DFT (r2SCAN) run on Ba₄O₂₆Ti₁₁ (space group P1, No. 1) finished: distance to the next valence band = 0.04 eV
DFT (r2SCAN) run on Al₂B₂O₇Sr (space group R32, No. 155) finished: distance to the next valence band = 0.00 eV
DFT (r2SCAN) run on O₆PdSrU (space group P3̄1c, No. 163) finished: distance to the next valence band = 0.00 eV
r2SCAN+rVV10 run on Ca₄SSeTe₂ (space group P2/m, No. 10) finished: distance to the next valence band = 0.01 eV
DFT (r2SCAN) run on Ag3SBr (space group Cmcm) finished: distance to the next valence band = 0.02 eV
DFT (r2SCAN) run on Au₂Ga₂S₃Se (space group C2, No. 5) finished: distance to the next valence band = 0.56 eV
DFT (r2SCAN) run on ErFSe (space group Pnma, No. 62) finished: distance to the next valence band = 0.01 eV
r2SCAN+rVV10 run on C4H12N6 (space group P21/c) finished: distance to the next valence band = 0.00 eV
DFT (r2SCAN) run on ZnScF5 (space group C2/c) finished: distance to the next valence band = 0.24 eV
r2SCAN+rVV10 run on Ba₂MgP₂ (space group Cmc2₁, No. 36) finished: distance to the next valence band = 0.14 eV
DFT (r2SCAN) run on Ca₂CeN₄Zr (space group P2/m, No. 10) finished: distance to the next valence band = 0.24 eV
r2SCAN+rVV10 run on Br₅Cs₄Tl (space group I4, No. 79) finished: distance to the next valence band = 0.63 eV
r2SCAN+rVV10 run on Ag₂As₂BaCa (space group P3̄m1, No. 164) finished: distance to the next valence band = 0.00 eV
r2SCAN+rVV10 run on C₆H₈O₅ (space group P2/c, No. 13) finished: distance to the next valence band = 0.00 eV
DFT (r2SCAN) run on HoP5 (space group P21/m) finished: distance to the next valence band = 0.19 eV
DFT (r2SCAN) run on AsCaFO₄Zn (space group C2/c, No. 15) finished: distance to the next valence band = 0.03 eV
DFT (r2SCAN) run on Ac(OH)S (space group P3m1) finished: distance to the next valence band = 0.00 eV
r2SCAN+rVV10 run on CsLiS (space group P4/nmm, No. 129) finished: distance to the next valence band = 0.00 eV
DFT (r2SCAN) run on Ag₃CuS₂ (space group P1, No. 1) finished: distance to the next valence band = 0.38 eV
DFT (r2SCAN) run on CdCu₂F₈ (space group I422, No. 97) finished: distance to the next valence band = 0.01 eV
r2SCAN+rVV10 run on Li₄Te₈TmY₃ (space group R3̄m, No. 166) finished: distance to the next valence band = 0.00 eV
DFT (r2SCAN) run on Be₂H₂LiP (space group P2₁/m, No. 11) finished: distance to the next valence band = 0.13 eV
r2SCAN+rVV10 run on Ba4SnTe5 (space group I4/mmm) finished: distance to the next valence band = 0.64 eV
DFT (r2SCAN) run on CaLa2ZrO6 (space group R-3) finished: distance to the next valence band = 0.13 eV
DFT (r2SCAN) run on H₁₂Ra₃Rh₂ (space group P3̄m1, No. 164) finished: distance to the next valence band = 0.00 eV
r2SCAN+rVV10 run on C₁₇H₁₂BrF₅N₂ (space group P1, No. 1) finished: distance to the next valence band = 0.01 eV
r2SCAN+rVV10 run on Br₆ErIn₂Tl (space group R3, No. 146) finished: distance to the next valence band = 0.07 eV
r2SCAN+rVV10 run on C16H14N4S2 (space group Pc) finished: distance to the next valence band = 0.00 eV
r2SCAN+rVV10 run on CsNdS2 (space group P63/mmc) finished: distance to the next valence band = 0.00 eV
r2SCAN+rVV10 run on silicon(IV) selenide (space group I4/mcm, No. 140) finished: distance to the next valence band = 1.55 eV
DFT (r2SCAN) run on Ag₂S₄SrTi (space group I222, No. 23) finished: distance to the next valence band = 1.76 eV
r2SCAN+rVV10 run on Ba₃S₅Sn (space group I4/mcm, No. 140) finished: distance to the next valence band = 0.16 eV